Relaxed structures from a DFT study of Ga on Si's site next to interstitial Na in SiO2 (P3221)

They can include metastable forms and reference structures, such as a clean host or a free molecule. Learned potentials proposed many of the starting structures, and made any amorphous part.

A periodic cell (GaNaO96Si47, charge +1, net moment 1 μB), relaxed in HSE06:
145
Lattice="-12.4556 4.3147 0 -2.4911 -12.9442 0 7.4733 4.3147 10.9336" pbc="T T T"
Si -6.133 -10.671 0.016
Si -3.779 -6.305 0.05
Si -1.219 -2.067 0.025
Si -6.189 -2.047 0.001
Si -8.623 2.287 0.014
Si -8.566 -6.458 0.07
O -2.263 -6.14 0.577
O -4.699 -10.384 0.694
O -12.044 -5.924 0.677
O -9.773 -1.867 0.701
O -4.768 -1.827 0.72
O -12.232 2.522 0.681
O -7.203 2.513 0.734
O -7.206 -6.237 0.871
O -12.27 -2.667 1.013
O -9.703 -6.994 1.102
O -7.263 -2.559 1.09
O -9.714 1.852 1.114
O -2.277 -2.483 1.171
O -4.7 1.835 1.152
O -4.69 -6.744 1.303
O -2.29 -11.221 1.353
Si -1.227 -6.626 1.719
Si -8.668 -2.272 1.815
Si -11.163 2.042 1.783
Si -3.749 -10.878 1.911
Si -11.061 -6.649 1.856
Si -3.72 -2.279 1.858
Si -6.13 2.066 1.85
Si -6.125 -6.598 2.012
O -11.771 -7.953 2.417
O -1.768 -7.966 2.434
O -11.584 0.623 2.421
O -4.209 -3.651 2.55
O -9.142 -3.627 2.55
O -6.597 0.699 2.565
O -1.901 0.743 2.554
O -6.525 -7.98 2.733
O -1.032 -5.459 2.814
O -10.959 -5.484 2.94
O -8.486 -1.104 2.912
O 1.336 -1.136 2.93
O -3.653 -9.721 3.038
O -3.636 -1.158 3.019
O -6.014 3.236 2.957
O -6.083 -5.407 3.1
Si -0.085 -4.366 3.529
Si -2.642 -8.617 3.631
Si -7.559 -0.006 3.649
Si -10.194 4.314 3.582
Si -10.059 -4.331 3.664
Si -5.087 -4.307 3.733
Si -2.703 -0.035 3.697
Si -7.569 -8.671 3.754
O -0.979 -3.211 4.204
O -11.071 -3.281 4.329
O -8.527 1.091 4.329
O 1.377 1.12 4.309
O -8.508 -7.536 4.407
O -3.525 -7.495 4.365
O -5.962 -3.188 4.498
O -3.649 0.973 4.527
O -1.627 -9.284 4.697
O 0.805 -5.066 4.677
O -1.64 -0.706 4.709
O -9.207 3.638 4.653
O -9.135 -5.019 4.78
O -4.113 -4.985 4.819
O -6.633 -0.681 4.798
O -4.262 3.513 4.923
Si -1.121 -2.087 5.344
Si 1.283 -6.408 5.421
Si -8.693 2.303 5.375
Si 1.294 2.288 5.42
Si -8.647 -6.371 5.515
Si -3.659 -6.368 5.507
Si -6.151 -2.011 5.57
Si -3.782 2.145 5.616
O -7.253 2.686 6.006
O -9.723 -1.843 6.079
O 0.261 -1.815 6.12
O 2.722 2.485 6.136
O -7.235 -6.084 6.229
O -2.24 -6.121 6.215
O -2.222 -2.621 6.394
O -4.765 -1.721 6.398
O -2.388 2.39 6.37
O 0.198 1.87 6.523
O -4.748 -6.855 6.593
O 0.254 -6.838 6.579
O 2.759 -2.456 6.556
O -7.24 6.124 6.617
O -7.241 -2.399 6.694
O -4.901 1.68 6.718
Si -6.358 2.198 7.232
Si -6.15 -6.556 7.328
Si -1.156 -6.576 7.311
Si -3.532 -2.37 7.255
Si -8.731 -2.224 7.289
Si 1.325 -2.236 7.259
Si 3.774 2.065 7.287
Si -1.158 2.056 7.352
O -3.965 -3.761 7.913
O -7.049 0.902 7.916
O -1.626 -7.935 8.034
O 3.286 -7.91 8.004
O 0.871 -3.614 7.96
O 3.31 0.703 8.013
O -1.442 0.661 8.121
O -4.17 5.047 8.056
O -6.149 3.331 8.336
O -5.962 -5.393 8.428
O -0.999 -5.408 8.41
O 3.698 -5.348 8.388
O -3.226 -1.243 8.407
O 1.423 -1.077 8.38
Na -5.165 -0.2 8.392
O -1.028 3.236 8.437
O 3.877 3.249 8.378
Si 2.349 -8.63 9.107
Si -4.965 -4.304 9.073
Si -0.04 -4.315 9.092
Si 4.545 -4.173 9.084
Si 2.333 0.039 9.11
Si -5.132 4.311 9.115
Si -0.095 4.344 9.144
Si -2.374 -0.087 9.179
O -5.767 -3.036 9.621
O -0.962 -3.195 9.803
O 3.591 -3.133 9.839
O -3.488 0.942 9.778
O 1.384 1.169 9.756
O -1.043 5.456 9.817
O 1.44 -7.534 9.853
O -6.057 5.35 9.909
O -6.774 -0.438 10.062
O -4.201 3.457 10.12
O 0.876 -4.997 10.222
O 5.782 3.579 10.189
O -4.085 -4.961 10.252
O 3.197 -0.616 10.31
O 0.806 3.665 10.296
O -1.547 -0.722 10.391
Ga -6.38 -1.97 10.909
Si -3.689 2.142 10.883

A periodic cell (GaNaO96Si47), relaxed in HSE06:
145
Lattice="-12.4556 4.3147 0 -2.4911 -12.9442 0 7.4733 4.3147 10.9336" pbc="T T T"
Si -6.134 -10.68 0.032
Si -8.572 -6.378 0.042
Na 0.146 0.1 0.471
O -2.241 -6.081 0.645
O -7.121 -6.054 0.669
O -11.828 -5.834 0.661
O -9.772 -1.802 0.721
O -4.802 -1.812 0.692
O -12.311 2.217 0.663
O -7.254 2.478 0.695
O -4.753 -10.345 0.777
O -2.37 -2.717 1.025
O -4.68 -6.826 1.146
O -12.239 -2.582 1.114
O -7.281 -2.558 1.064
O -9.748 1.761 1.075
O -4.751 1.831 1.115
O -2.207 -10.833 1.251
O -9.526 -6.855 1.253
Si -6.117 -6.559 1.826
Si -1.208 -6.571 1.785
Si -11.006 -6.513 1.829
Si -8.68 -2.273 1.808
Si -3.726 -2.283 1.79
Si -11.16 1.97 1.795
Si -6.175 2.071 1.821
Si -3.652 -10.713 1.898
O -11.685 -7.882 2.384
O -6.652 -7.927 2.486
O -1.749 -7.896 2.521
O -9.149 -3.626 2.541
O -6.625 0.707 2.549
O -1.537 0.743 2.473
O -4.229 -3.562 2.611
O 1.323 -0.969 2.661
O -11.529 0.687 2.664
O -3.427 -1.057 2.784
O -1.023 -5.396 2.884
O -8.505 -1.105 2.903
O -6.06 3.252 2.913
O -6.009 -5.441 2.987
O -3.676 -9.635 3.091
O -10.888 -5.519 3.105
Si -2.515 0.024 3.548
Si -10.152 4.374 3.475
Si -7.586 -8.606 3.613
Si -7.584 -0.008 3.632
Si -2.635 -8.56 3.694
Si -0.1 -4.352 3.685
Si -10.005 -4.328 3.714
Si -5.139 -4.3 3.714
O -3.465 1.127 4.224
O -8.49 -7.493 4.347
O -8.554 1.075 4.319
O 1.406 1.146 4.255
O -3.526 -7.437 4.412
O -10.968 -3.244 4.417
O -6.121 -3.237 4.417
O -1.047 -3.237 4.352
O -9.286 3.57 4.561
O -1.637 -0.706 4.685
O -4.152 3.62 4.71
O -1.657 -9.277 4.76
O 0.786 -5.069 4.818
O -9.009 -4.943 4.825
O -4.181 -4.942 4.842
O -6.668 -0.703 4.758
Si -1.186 -2.055 5.443
Si -3.703 2.227 5.379
Si -8.714 2.296 5.357
Si 1.278 2.263 5.418
Si -8.614 -6.358 5.484
Si 1.314 -6.412 5.532
Si -3.66 -6.298 5.535
Si -6.201 -2.047 5.507
O -7.285 2.7 5.99
O -7.203 -6.156 6.226
O -2.219 -6.034 6.201
O -4.755 -1.791 6.167
O 0.227 -1.777 6.16
O -2.354 2.465 6.22
O 2.687 2.477 6.173
O -9.742 -1.802 6.268
O -4.87 1.686 6.351
O -2.266 -2.5 6.548
O 2.72 -2.461 6.525
O 0.173 1.779 6.489
O 0.24 -6.887 6.634
O -7.246 6.133 6.552
O -4.693 -6.8 6.665
O -7.24 -2.462 6.664
Si -6.261 2.062 7.069
Si -6.134 -6.585 7.348
Si -1.181 -6.564 7.316
Si -3.682 -2.264 7.275
Si 1.309 -2.235 7.267
Si -1.216 2.017 7.271
Si 3.788 2.051 7.27
Si -8.66 -2.237 7.386
O -6.953 0.75 7.675
O -1.706 -7.928 7.987
O -4.159 -3.639 7.966
O 0.828 -3.605 7.968
O -1.636 0.644 8.002
O 3.34 0.688 8
O -4.106 4.975 8.029
O 3.359 -7.946 8.081
O -5.973 3.119 8.248
O -1.028 -5.417 8.435
O -3.528 -1.131 8.409
O 1.451 -1.091 8.394
O -1.052 3.183 8.376
O 3.93 3.215 8.389
O -6.04 -5.429 8.466
O 3.896 -5.418 8.524
Si -7.652 0.154 9.011
Si -5.095 4.202 9.033
Si 2.399 -8.682 9.14
Si -5.093 -4.282 9.118
Si -0.067 -4.315 9.109
Si -2.573 -0.049 9.125
Si 2.364 0.027 9.105
Si -0.15 4.307 9.089
O 3.826 -3.053 9.687
O 1.401 1.156 9.733
O -6.145 5.244 9.691
O -6.039 -3.224 9.845
O -3.506 1.069 9.804
O -1.1 5.407 9.781
O 1.524 -7.603 9.941
O -0.983 -3.236 9.87
O -6.535 -0.232 10.061
O -4.148 -5.006 10.223
O 0.9 -5.043 10.169
O -1.637 -0.735 10.241
O -4.228 3.543 10.216
O 5.831 3.464 10.222
O 0.776 3.644 10.232
O 3.249 -0.601 10.299
Si 3.782 -2.001 10.907
Ga -5.978 -1.698 10.888
Si 6.184 2.005 10.857
Si -3.702 2.195 10.93
Si 1.256 2.259 10.898
Si -1.194 6.56 10.902

A periodic cell (GaNaO96Si47, charge +1, net moment 1 μB), relaxed in DD-r2SCAN (41.7% exact exchange):
145
Lattice="-12.2604 4.2471 0 -2.4521 -12.7414 0 7.3562 4.2471 10.7833" pbc="T T T"
Si -6.031 -10.481 0.004
Si -3.717 -6.175 0.03
Si -1.191 -2.004 0.004
Si -8.432 -6.333 0.056
O -2.203 -6.024 0.524
O -4.588 -10.234 0.648
O -9.587 -1.849 0.639
O -12 2.483 0.622
O -11.833 -5.812 0.652
O -4.658 -1.783 0.656
O -7.056 2.503 0.659
O -7.054 -6.133 0.803
O -12.051 -2.632 1.015
O -9.529 -6.868 1.111
O -7.109 -2.516 1.099
O -9.52 1.832 1.132
O -2.206 -2.443 1.162
O -4.597 1.81 1.155
O -2.209 -11.034 1.348
O -4.581 -6.646 1.29
Si -1.211 -6.537 1.677
Si -10.981 1.995 1.75
Si -8.529 -2.263 1.776
Si -3.655 -2.256 1.81
Si -6.041 2.025 1.8
Si -3.675 -10.733 1.877
Si -10.88 -6.557 1.859
Si -6.021 -6.517 1.963
O -1.775 -7.876 2.345
O -11.425 0.581 2.349
O -11.614 -7.854 2.358
O -9.022 -3.618 2.469
O -4.166 -3.625 2.464
O -6.546 0.66 2.461
O -1.866 0.68 2.478
O -6.455 -7.895 2.64
O -1.049 -5.403 2.796
O -8.395 -1.125 2.894
O 1.277 -1.143 2.909
O -5.966 3.154 2.934
O -3.623 -9.605 3.018
O -10.823 -5.424 2.954
O -3.607 -1.168 2.987
O -6.006 -5.359 3.068
Si -0.125 -4.286 3.469
Si -10.08 4.256 3.53
Si -2.635 -8.473 3.562
Si -9.931 -4.251 3.615
Si -7.482 0 3.577
Si -2.697 -0.026 3.632
Si -7.495 -8.525 3.684
Si -5.037 -4.234 3.661
O -1.007 -3.104 4.082
O -3.506 -7.326 4.243
O -10.919 -3.164 4.222
O -8.437 1.112 4.221
O 1.31 1.149 4.213
O -8.419 -7.359 4.274
O -5.911 -3.098 4.371
O -3.636 1.026 4.387
O -9.108 3.626 4.623
O -1.629 -9.082 4.653
O 0.741 -4.927 4.653
O -1.678 -0.654 4.697
O -6.55 -0.619 4.735
O -9.018 -4.878 4.76
O -4.078 -4.857 4.777
O -4.242 3.517 4.883
Si 1.262 -6.267 5.342
Si -1.109 -2.032 5.259
Si -8.565 2.29 5.292
Si 1.279 2.291 5.338
Si -8.507 -6.242 5.422
Si -3.594 -6.24 5.412
Si -6.054 -1.952 5.465
Si -3.73 2.146 5.516
O -7.117 2.646 5.881
O -9.544 -1.779 5.959
O 0.29 -1.778 5.982
O 2.724 2.461 5.998
O -7.075 -6.001 6.08
O -2.161 -6.018 6.071
O -2.32 2.364 6.217
O -2.141 -2.609 6.337
O -4.655 -1.698 6.254
O -4.627 -6.757 6.521
O 0.289 -6.735 6.518
O 2.743 -2.417 6.493
O 0.24 1.868 6.473
O -7.085 6.023 6.547
O -7.104 -2.345 6.607
O -4.802 1.654 6.634
Si -3.474 -2.373 7.142
Si 1.298 -2.215 7.149
Si -6.265 2.139 7.114
Si -6.046 -6.495 7.204
Si -1.136 -6.495 7.198
Si -8.593 -2.198 7.174
Si -1.143 2.015 7.238
Si 3.722 2.014 7.169
O -6.966 0.838 7.744
O 3.203 -7.821 7.832
O -3.953 -3.753 7.758
O 0.817 -3.589 7.807
O 3.222 0.655 7.846
O -1.647 -7.851 7.869
O -1.455 0.61 7.947
O -4.137 4.9 7.87
Na -5.121 -0.256 8.24
O -5.91 -5.374 8.335
O -1.016 -5.367 8.326
O 3.614 -5.304 8.305
O -3.203 -1.279 8.317
O 1.354 -1.087 8.287
O -6.103 3.23 8.251
O 3.792 3.157 8.288
O -1.067 3.153 8.356
Si -4.955 -4.238 8.926
Si 4.445 -4.102 8.944
Si 2.282 -8.488 8.965
Si -0.076 -4.247 8.96
Si -2.368 -0.094 9.032
Si 2.257 0.046 8.968
Si -5.089 4.239 8.968
Si -0.142 4.285 9.006
O -5.762 -2.964 9.393
O -0.99 -3.115 9.63
O -3.47 0.947 9.592
O 1.33 1.201 9.571
O -1.065 5.429 9.631
O 1.384 -7.369 9.662
O 3.512 -3.033 9.652
O -5.988 5.323 9.702
O -6.691 -0.389 9.942
O -4.168 3.439 10.005
O 0.84 -4.871 10.109
O -4.085 -4.823 10.139
O 5.671 3.583 10.075
O 3.112 -0.559 10.184
O 0.751 3.656 10.176
O -1.548 -0.672 10.26
Ga -6.294 -1.939 10.718
Si -3.633 2.119 10.713
Si 1.265 2.264 10.768
Si -1.137 6.542 10.781

A periodic cell (GaNaO96Si47), relaxed in DD-r2SCAN (41.7% exact exchange):
145
Lattice="-12.2604 4.2471 0 -2.4521 -12.7414 0 7.3562 4.2471 10.7833" pbc="T T T"
Si -6.019 -10.494 0.044
Si -8.431 -6.261 0.048
Si -10.985 -2.069 0.001
Na 0.184 0.087 0.513
O -6.972 -5.973 0.641
O -2.171 -5.977 0.612
O -11.608 -5.755 0.629
O -4.664 -1.784 0.639
O -12.056 2.16 0.619
O -7.082 2.447 0.641
O -4.622 -10.179 0.74
O -9.567 -1.785 0.679
O -2.271 -2.689 1.061
O -12.007 -2.537 1.136
O -7.107 -2.514 1.101
O -9.529 1.722 1.117
O -4.567 -6.723 1.168
O -4.622 1.792 1.154
O -2.121 -10.668 1.292
O -9.343 -6.751 1.271
Si -6.011 -6.488 1.812
Si -1.183 -6.489 1.765
Si -10.826 -6.432 1.81
Si -8.526 -2.268 1.792
Si -3.649 -2.279 1.768
Si -10.958 1.902 1.782
Si -6.064 2.013 1.797
Si -3.576 -10.564 1.887
O -11.517 -7.792 2.332
O -6.561 -7.855 2.428
O -1.524 0.693 2.416
O -1.744 -7.815 2.456
O -9.017 -3.623 2.475
O -4.195 -3.559 2.531
O -6.557 0.651 2.471
O -11.36 0.615 2.606
O 1.289 -0.997 2.669
O -3.395 -1.088 2.797
O -1.039 -5.356 2.895
O -8.402 -1.139 2.917
O -5.993 3.158 2.913
O -5.944 -5.404 2.993
O -3.638 -9.522 3.093
O -10.753 -5.459 3.091
Si -10.01 4.304 3.443
Si -2.499 0.022 3.508
Si -7.495 -8.477 3.571
Si -0.128 -4.288 3.649
Si -7.494 -0.012 3.586
Si -2.615 -8.425 3.651
Si -9.879 -4.26 3.664
Si -5.088 -4.239 3.668
O -3.438 1.15 4.127
O -8.451 1.091 4.229
O 1.362 1.161 4.181
O -8.382 -7.339 4.253
O -3.494 -7.281 4.32
O -10.819 -3.144 4.315
O -6.05 -3.15 4.327
O -1.057 -3.139 4.252
O -9.146 3.558 4.555
O -1.647 -9.095 4.738
O -6.577 -0.647 4.73
O -1.639 -0.648 4.678
O -4.12 3.597 4.698
O 0.735 -4.948 4.817
O -8.908 -4.834 4.802
O -4.134 -4.824 4.813
Si -3.628 2.208 5.312
Si -8.563 2.274 5.298
Si -8.466 -6.242 5.413
Si -6.09 -1.992 5.436
Si -1.158 -2.003 5.377
Si 1.28 2.25 5.358
Si 1.304 -6.292 5.466
Si -3.587 -6.175 5.464
O -7.12 2.63 5.892
O 0.269 -1.756 6.044
O -7.039 -6.053 6.098
O -2.135 -5.941 6.086
O -4.633 -1.767 6.051
O -2.255 2.426 6.093
O 2.704 2.446 6.058
O -9.543 -1.774 6.155
O -4.734 1.642 6.32
O -2.184 -2.477 6.505
O 2.722 -2.428 6.482
O 0.231 1.752 6.46
O -7.077 6.02 6.512
O 0.284 -6.797 6.589
O -4.571 -6.691 6.614
O -7.078 -2.421 6.615
Si -6.141 1.986 6.989
Si -6.025 -6.505 7.247
Si -1.15 -6.493 7.221
Si -3.613 -2.259 7.183
Si 1.299 -2.227 7.178
Si -1.18 1.959 7.181
Si 3.75 1.991 7.18
Si -8.508 -2.222 7.294
O -6.846 0.682 7.56
O -1.707 -7.853 7.841
O -4.122 -3.628 7.833
O 0.792 -3.594 7.835
O 3.297 -7.862 7.945
O -1.636 0.586 7.859
O 3.26 0.631 7.858
O -4.065 4.85 7.871
O -5.903 3.014 8.188
O -3.496 -1.162 8.34
O 1.395 -1.115 8.323
O -1.068 3.088 8.313
O 3.861 3.116 8.324
O -5.976 -5.387 8.389
O -1.034 -5.383 8.364
O 3.81 -5.363 8.447
Si -7.561 0.149 8.901
Si -5.034 4.126 8.911
Si 2.353 -8.553 9.029
Si -0.097 -4.253 8.994
Si -5.05 -4.219 9
Si -2.557 -0.056 9.008
Si 2.297 0.022 8.986
Si -0.176 4.234 8.972
O 3.738 -2.968 9.528
O -6.067 5.19 9.526
O -3.478 1.081 9.639
O 1.353 1.17 9.574
O -1.106 5.358 9.618
O -1.004 -3.151 9.703
O -5.982 -3.143 9.686
O 1.486 -7.45 9.778
O -6.473 -0.194 9.978
O -4.123 -4.896 10.132
O 0.858 -4.924 10.084
O -1.621 -0.681 10.142
O 5.738 3.437 10.131
O -4.169 3.527 10.111
O 0.746 3.623 10.131
O 3.176 -0.556 10.194
Si 6.112 1.978 10.716
Si 3.731 -1.949 10.763
Ga -5.88 -1.656 10.751
Si 1.256 2.245 10.754
Si -1.158 6.476 10.761

A periodic cell (GaNaO96Si47, charge +1, net moment 1 μB), relaxed in r2SCAN:
145
Lattice="-12.2978 4.2601 0 -2.4596 -12.7802 0 7.3787 4.2601 10.8319" pbc="T T T"
Si -6.051 -10.503 0.004
Si -3.719 -6.188 0.031
Ga -13.603 -6.129 0.034
Si -1.191 -1.996 0.013
Si -8.505 2.29 0.005
Si -8.452 -6.344 0.063
O -2.182 -6.027 0.505
O -4.586 -10.251 0.633
O -11.844 -5.85 0.595
O -9.584 -1.826 0.62
O -4.637 -1.772 0.637
O -12.005 2.493 0.596
O -7.046 2.505 0.646
O -7.027 -6.146 0.759
O -12.059 -2.632 1.044
O -7.097 -2.524 1.136
O -9.504 -6.892 1.169
O -2.182 -2.457 1.205
O -9.522 1.809 1.16
O -4.584 1.792 1.185
O -4.557 -6.676 1.323
O -2.21 -11.12 1.362
Si -1.21 -6.561 1.686
Si -10.955 -6.565 1.777
Si -8.548 -2.276 1.784
Si -3.662 -2.272 1.824
Si -11.007 1.988 1.757
Si -6.05 2.007 1.816
Si -3.687 -10.789 1.877
Si -6.03 -6.551 1.961
O -11.645 -7.901 2.325
O -1.791 -7.923 2.333
O -11.466 0.554 2.338
O -9.058 -3.66 2.444
O -4.192 -3.663 2.45
O -6.569 0.619 2.455
O -1.892 0.648 2.462
O -6.481 -7.951 2.618
O -1.081 -5.436 2.841
O -8.449 -1.151 2.941
O 1.272 -1.162 2.935
O -3.646 -9.662 3.046
O -10.897 -5.461 2.955
O -3.65 -1.196 3.034
O -6 3.129 2.978
O -6.051 -5.398 3.096
Si -0.137 -4.298 3.488
Si -10.107 4.28 3.524
Si -2.655 -8.504 3.576
Si -9.993 -4.269 3.603
Si -7.521 -0.004 3.601
Si -7.524 -8.557 3.697
Si -5.072 -4.252 3.672
Si -2.727 -0.028 3.652
O -1.028 -3.09 4.076
O -3.551 -7.345 4.246
O -10.981 -3.153 4.201
O -8.486 1.134 4.219
O 1.302 1.174 4.2
O -8.457 -7.376 4.279
O -5.963 -3.1 4.371
O -3.682 1.047 4.383
O -1.636 -9.08 4.694
O 0.742 -4.91 4.698
O -1.7 -0.628 4.749
O -9.13 3.674 4.654
O -9.083 -4.885 4.779
O -4.097 -4.849 4.812
O -6.583 -0.599 4.789
O -4.242 3.562 4.924
Si -1.109 -2.026 5.282
Si -8.589 2.316 5.312
Si -8.539 -6.256 5.439
Si -3.605 -6.253 5.433
Si 1.274 -6.28 5.357
Si 1.298 2.307 5.353
Si -6.071 -1.956 5.494
Si -3.735 2.164 5.541
O -7.118 2.667 5.891
O -9.543 -1.791 5.956
O 0.312 -1.762 5.99
O 2.767 2.484 5.997
O -7.086 -5.978 6.083
O -2.147 -6.033 6.072
O -2.295 2.371 6.216
O -4.645 -1.699 6.262
O -2.118 -2.645 6.383
O 2.768 -2.421 6.537
O 0.281 1.859 6.52
O -4.629 -6.772 6.575
O 0.317 -6.768 6.56
O -7.081 6.029 6.603
O -7.097 -2.37 6.675
O -4.797 1.66 6.684
Si -6.286 2.137 7.148
Si -6.077 -6.504 7.231
Si -1.132 -6.526 7.225
Si -3.469 -2.382 7.175
Si -8.618 -2.217 7.209
Si 1.302 -2.225 7.183
Si 3.738 2.01 7.202
Si -1.129 2.004 7.267
O -3.965 -3.777 7.794
O 0.811 -3.623 7.823
O -7 0.815 7.757
O -1.651 -7.905 7.879
O 3.211 -7.877 7.85
O 3.222 0.629 7.858
O -4.173 4.914 7.884
O -1.443 0.579 7.964
Na -5.133 -0.253 8.306
O -6.151 3.225 8.313
O -5.959 -5.378 8.392
O -1.044 -5.399 8.378
O 3.593 -5.335 8.358
O -3.213 -1.293 8.371
O 1.331 -1.105 8.351
O -1.086 3.143 8.408
O 3.781 3.147 8.351
Si 2.275 -8.513 9.011
Si -4.961 -4.258 8.981
Si -0.096 -4.257 9.002
Si 4.447 -4.123 8.989
Si 2.252 0.045 9.012
Si -5.127 4.26 9.011
Si -0.147 4.292 9.042
Si -2.37 -0.091 9.081
O -5.789 -2.962 9.468
O -3.482 0.978 9.615
O 1.317 1.22 9.601
O 1.359 -7.37 9.679
O -1.028 -3.106 9.652
O 3.5 -3.032 9.684
O -6.045 5.361 9.729
O -1.087 5.454 9.65
O -6.71 -0.368 10.002
O -4.18 3.489 10.068
O 0.823 -4.859 10.181
O -4.09 -4.831 10.207
O 3.123 -0.537 10.249
O 5.679 3.626 10.154
O 0.756 3.693 10.241
O -1.542 -0.643 10.333
Si -3.633 2.147 10.762
Si 1.281 2.283 10.821

A periodic cell (GaNaO96Si47), relaxed in r2SCAN:
145
Lattice="-12.2978 4.2601 0 -2.4596 -12.7802 0 7.3787 4.2601 10.8319" pbc="T T T"
Si -6.03 -10.512 0.042
Si -8.458 -6.27 0.046
Na 0.216 0.081 0.542
O -6.975 -5.988 0.624
O -2.157 -5.979 0.597
O -11.622 -5.764 0.606
O -4.646 -1.779 0.617
O -12.057 2.155 0.598
O -7.071 2.474 0.616
O -4.605 -10.194 0.714
O -9.564 -1.78 0.656
O -2.244 -2.707 1.097
O -7.096 -2.532 1.132
O -4.56 -6.754 1.19
O -12.018 -2.544 1.162
O -9.518 1.711 1.151
O -4.606 1.789 1.182
O -2.098 -10.706 1.334
O -9.356 -6.776 1.293
Si -10.863 -6.457 1.815
Si -6.027 -6.521 1.82
Si -1.183 -6.516 1.773
Si -8.543 -2.286 1.8
Si -3.653 -2.298 1.778
Si -10.975 1.886 1.794
Si -6.075 2.011 1.802
Si -3.582 -10.6 1.896
O -11.559 -7.838 2.323
O -6.582 -7.911 2.421
O -1.75 -7.867 2.444
O -1.541 0.677 2.408
O -9.051 -3.664 2.461
O -4.213 -3.606 2.514
O -6.585 0.625 2.451
O -11.386 0.573 2.601
O 1.279 -1.024 2.706
O -3.435 -1.11 2.842
O -1.07 -5.39 2.936
O -6.034 3.149 2.949
O -5.988 -5.442 3.027
O -8.449 -1.164 2.955
O -3.675 -9.561 3.124
O -10.82 -5.485 3.118
Si -2.525 0.026 3.528
Si -10.046 4.316 3.466
Si -7.53 -8.504 3.589
Si -7.528 -0.012 3.598
Si -2.634 -8.45 3.664
Si -9.929 -4.27 3.676
Si -5.116 -4.255 3.681
Si -0.141 -4.302 3.669
O -3.478 1.173 4.128
O -8.433 -7.343 4.248
O -1.079 -3.121 4.239
O -8.499 1.112 4.223
O 1.343 1.175 4.188
O -3.526 -7.282 4.311
O -10.877 -3.127 4.306
O -6.09 -3.14 4.318
O -9.165 3.602 4.607
O -1.653 -0.615 4.726
O -4.143 3.636 4.75
O -1.658 -9.098 4.78
O -8.953 -4.823 4.841
O -6.595 -0.616 4.768
O 0.724 -4.93 4.874
O -4.152 -4.811 4.855
Si -3.631 2.227 5.342
Si -8.579 2.288 5.326
Si -8.489 -6.249 5.434
Si -1.156 -1.996 5.399
Si 1.292 2.267 5.385
Si 1.313 -6.298 5.493
Si -3.593 -6.186 5.486
Si -6.1 -1.987 5.455
O -7.112 2.634 5.907
O 0.298 -1.748 6.043
O -7.033 -6.053 6.093
O -2.117 -5.954 6.092
O -4.618 -1.765 6.052
O -2.225 2.452 6.092
O 2.745 2.47 6.06
O -9.545 -1.766 6.161
O -4.712 1.636 6.388
O 2.755 -2.448 6.534
O 0.267 1.751 6.522
O 0.311 -6.832 6.642
O -2.161 -2.499 6.555
O -7.069 6.025 6.567
O -4.563 -6.727 6.658
O -7.071 -2.438 6.661
Si -6.149 1.973 7.031
Si -3.617 -2.277 7.214
Si 1.306 -2.244 7.208
Si -1.175 1.958 7.215
Si 3.769 1.987 7.212
Si -6.041 -6.536 7.271
Si -1.148 -6.527 7.253
Si -8.524 -2.238 7.325
O -6.863 0.646 7.582
O -4.137 -3.667 7.849
O 0.783 -3.631 7.847
O -1.715 -7.91 7.853
O -1.649 0.562 7.867
O 3.262 0.604 7.866
O -4.092 4.836 7.871
O -8.99 -3.655 7.955
O -5.95 2.998 8.261
O -6.015 -5.424 8.441
O -1.062 -5.421 8.425
O -3.528 -1.183 8.397
O 1.371 -1.134 8.38
O -1.097 3.08 8.379
O 3.853 3.106 8.385
O 3.807 -5.399 8.508
Si -7.593 0.145 8.946
Si -0.116 -4.265 9.034
Si -5.082 -4.232 9.037
Si -2.577 -0.054 9.046
Si 2.291 0.021 9.024
Si -5.063 4.138 8.951
Si -0.186 4.246 9.015
Si 2.354 -8.58 9.07
O -6.111 5.221 9.549
O 3.728 -2.964 9.551
O 1.337 1.19 9.596
O -1.127 5.396 9.64
O -6.037 -3.138 9.702
O -1.041 -3.142 9.722
O -3.512 1.103 9.658
O 1.471 -7.452 9.796
O -6.499 -0.162 10.053
O -4.153 -4.884 10.206
O 0.852 -4.905 10.153
O -1.624 -0.649 10.205
O 5.757 3.47 10.2
O -4.178 3.571 10.174
O 0.745 3.661 10.201
O 3.181 -0.534 10.255
Si 3.746 -1.947 10.81
Ga -5.898 -1.653 10.798
Si 6.141 1.989 10.766
Si -3.632 2.199 10.83
Si 1.27 2.261 10.804
Si -1.153 6.508 10.81
